First-principles data

With r2SCAN, we obtain for intermetallic Ti₂Co₅Al₃ (R3̄m) a K_0 of 174 GPa.
With PBEsol, we obtain for CaLaAlSi (calcium lanthanum aluminum silicide) (Amm2) a ρ_calc of 3.76 g/cm³, a formation energy ΔE_cp relative to the most competing phases of 60 meV/atom and a DOS at the Fermi level of 0.53 per eV per atom.
With r2SCAN, we obtain for Pr₈CoV₃O₁₆(AsO₄)₄ (I4̄2m) an atomic volume of 14.7 Å^3/atom.
Calculations on CdZnF₄ (cadmium zinc fluoride) (I4₁/a) with r2SCAN yield a ΔE_f of -2.52 eV/atom.
With r2SCAN, we obtain for Ti7N9 (P4/mmm) a shear elastic modulus of 125 GPa and a Young modulus of 318 GPa.
With PBEsol, we obtain for cubic CaSiO3 perovskite (Pm-3m) a K_0 of 232 GPa. Measurements on it find a bulk modulus of 232 GPa (perovskite, X-ray diffraction compression).
Calculations on Sr₄HfTiGe₂O₁₂ (P3₂21) with HSE06 yield a theoretical bandgap of 4.28 eV.
Calculations on Ga₇GeTcSi₇O₂₈ (P1) with r2SCAN yield a K_0 of 123 GPa.
With HSE06+D3, we obtain for O3-cobalt dioxide a theoretical minimum direct band gap of 2.86 eV, a ρ_calc of 5.07 g/cm³ and a formation energy ΔE_cp relative to the most competing phases of 354 meV/atom.
Calculations on the neodymium aluminate(101̄4) surface (R3̄c) with r2SCAN (remark: 4f levels left out) yield an ionization energy of 6.64 eV.
With r2SCAN+rVV10, we obtain for Ca₄TeS₃ (P2₁/m) a ρ_calc of 3.20 g/cm³, a formation energy ΔE_cp relative to the most competing phases of 45 meV/atom and a cohesive energy of 4.87 eV/atom.
Calculations on H₄Si₃O₄ (P2₁) with r2SCAN+D4 yield an energy cost of exfoliation per unit area (ΔE_exf) of 7.6 meV Å⁻².
With HSE06, we obtain for Mg8Se2S5Cl2 (Immm) a theoretical bandgap of 3.53 eV.
With r2SCAN+D4, we obtain for Au₄Bi₂Sb₃ (gold bismuth antimonide) (P6₃/mmc) a ΔE_f of 0.01 eV/atom.
With r2SCAN+rVV10, we obtain for neutral V(Ag) in TlAg₂InS₄ (thallium silver indium sulfide) (I4̄) (in the silver-rich limit) a formation enthalpy of 0.96 eV.
With r2SCAN+rVV10, we obtain for GdCd₇Zn₈AsTe₇Se₈ (R3m) (remark: the magnetic order is undecided) a magnetic moment per atom of 0.22 μB/atom.
Calculations on B(Si) in CdSiN₂ (Pna2₁) with the study of a defect (r2SCAN, against HSE06's band edges) yield a dopant E_form (mid-gap Fermi level) of 2.80 eV.
Calculations on the intermetallic Sc₂Ta₂W₃Re₂(112̄2) surface (P3̄m1) with r2SCAN+rVV10 yield a surface energy per unit area of 3.14 J/m^2.
With r2SCAN, we obtain for EuRhAsF (P4/nmm) a magnetic moment per atom of 0.00 μB/atom.
Calculations on the intermetallic Ti₂CuAl₃(112̄0) surface (R3̄m) with r2SCAN yield a work function of 4.47 eV.
Calculations on Ta₃₆AuSi₁₇C₁₈ (P6̄m2) with r2SCAN yield a ΔE_f of -0.53 eV/atom.
With r2SCAN, we obtain for ThMn26Co27 (Pm-3m) a ΔE_f of -0.11 eV/atom.
With r2SCAN+rVV10, we obtain for a (100)-oriented surface of K₃LaF₆ (potassium lanthanum fluoride) (Ia3̄) a surface energy per unit area of 0.44 J/m^2.
With r2SCAN, we obtain for the (0001) surface of Zr7N8 (P-3m1) a surface energy per unit area of 0.81 J/m^2.
Calculations on LiGe₆(BF₄)N₆F₆ (P3̄) with vdW-DF-cx yield an atomic volume of 13.9 Å^3/atom.
Calculations on MoTe15O48 (R-3) with r2SCANh yield a theoretical bandgap of 3.01 eV.
Calculations on InGaTe2 (C2/c) with r2SCAN+rVV10 yield a K_0 of 24 GPa.
Calculations on fcc Ir (Fm-3m) with r2SCAN yield a K_0 of 379 GPa. In the lab, it shows a bulk modulus of 363 GPa.
Calculations on ScGaS₃ (scandium gallium sulfide) (Pnma) with r2SCAN+rVV10 yield a ΔE_f of -1.50 eV/atom.
Calculations on Ti₈Sn₁₅TeO₄₈ (Cm) with HSE06 yield an atomic volume of 11.5 Å^3/atom.
With r2SCAN, we obtain for YGeTe₃ (P3̄1m) a K_0 of 16 GPa.
With r2SCAN, we obtain for MgFeGe₂ (magnesium iron germanide) (Pbam) a magnetic moment per atom of 0.00 μB/atom.